Calculated properties

Q: What does r2SCAN give for the (110) face of MnCr2V [F-43m] (6.0 Å film) (remark: doubtful: the run may have ended in a false, metastable or unconverged electronic or spin state)?
A: The density of states within about 0.2 eV of the Fermi energy is 0.859 states/eV per atom, the spin polarization near the Fermi level is 15.96 % and the maximum local spin moment is 3.724 μ_B.

Q: What does PBEsol give for the (110) surface of RhInBi [F-43m] (6.8 Å film)?
A: The density of states within about 0.2 eV of the Fermi energy is 0.643 states/eV per atom.

Q: What does LDA give for the (100) face of Cu2PtCo [I-4m2] (3.7 Å film)?
A: The density of states within about 0.2 eV of the Fermi energy is 1.231 states/eV per atom, the spin polarization near the Fermi level is -66.77 % and the maximum local spin moment is 1.883 μ_B.

Task: estimate the PBEsol result for the (100) face of PtCaGe [Imm2] (4.3 Å film).
Answer: density of states within about 0.2 eV of the Fermi energy 0.344 states/eV per atom

Q: What does PBEsol give for the (010) face of Co2RhHf3 [Cmmm] (13.4 Å film)?
A: The density of states within about 0.2 eV of the Fermi energy is 0.873 states/eV per atom.

Q: What does r2SCAN give for the (010) face of RhMoP [Pnma] (5.8 Å film)?
A: The density of states within about 0.2 eV of the Fermi energy is 0.450 states/eV per atom.

Q: What does PBEsol give for the (110) surface of Cr4Rh4Ni5 [I4/m] (6.5 Å film)?
A: The density of states within about 0.2 eV of the Fermi energy is 1.377 states/eV per atom, the spin polarization near the Fermi level is 24.41 % and the maximum local spin moment is 2.494 μ_B.

Q: What does PBEsol give for the (10-11) face of AlB2-type magnesium diboride [P6/mmm] (10.6 Å film)?
A: The density of states within about 0.2 eV of the Fermi energy is 0.268 states/eV per atom.